With GAM, we obtain for the Zr-Zn-In compound Zr2ZnIn (Pmmm, no. 47) a ΔEf of -0.22 eV/atom.
With r²SCAN, we obtain for CuHg2BSe2S2 (Pmn21) a ΔEf of -0.27 eV/atom.
With rev-vdW-DF2, we obtain for TiCu2BaS3Se (P1, no. 1) (remark: doubtful: it includes the strain energy of another functional's geometry) a ΔEf of -1.17 eV/atom.
Calculations on ScIn3AlN5 (scandium indium aluminum nitride) (R3m, no. 160) with GGA-PBEsol yield a ΔEf of -0.55 eV/atom.
Calculations on KO2Cl (C2/c) with DFT-LDA (remark: doubtful: it includes the strain energy of another functional's geometry) yield a ΔEf of -0.97 eV/atom.
With MACE-MPA-0 (machine-learned potential), we obtain for HgZnTe2 (R3m) a ΔEf of -0.32 eV/atom.
Calculations on ZrTa2NbSi2 (zirconium tantalum niobium silicide) (Cm, no. 8) with HSE (remark: doubtful: it includes the strain energy of another functional's geometry) yield a ΔEf of -0.70 eV/atom.
Calculations on ZrHfTl2S4Cl2 (Pm, no. 6) with HSE yield a ΔEf of -1.48 eV/atom.
Calculations on Sn6PbSi3 (R3m) with DFT-LDA (remark: doubtful: it includes the strain energy of another functional's geometry) yield a ΔEf of 0.21 eV/atom.
With WC, we obtain for GePtO4 (I41md, no. 109) (remark: doubtful: it includes the strain energy of another functional's geometry) a ΔEf of -1.15 eV/atom.
With PBEsol+D3(BJ), we obtain for MgSnF6 (magnesium tin fluoride) (P312, no. 149) a ΔEf of -2.91 eV/atom.
Calculations on NbHfSrBaO6 (F-43m, no. 216) with DFT-LDA (remark: doubtful: it includes the strain energy of another functional's geometry) yield a ΔEf of -3.44 eV/atom.
Calculations on AgCaTeI (R-3m, no. 166) with DFT-LDA yield a ΔEf of -1.19 eV/atom.
With HSE06+D3(BJ), we obtain for GdHAt2 (P63/mmc) (remark: doubtful: it includes the strain energy of another functional's geometry) a ΔEf of -1.41 eV/atom.
With r²SCAN, we obtain for ScHfZnIn (P4mm) a ΔEf of -0.34 eV/atom.
With LAK, we obtain for the Mg-Y-Cu compound MgY2Cu (P4/mmm, no. 123) a ΔEf of -0.17 eV/atom.